DFT results

NaAgGa2Se4 (space group #82) by DFT (PBEsol) (remark: doubtful: the cell and its end members may not have kept one structure) → mixing enthalpy with respect to I-42d AgGaSe2 and I-42d NaGaSe2 17.98 meV/atom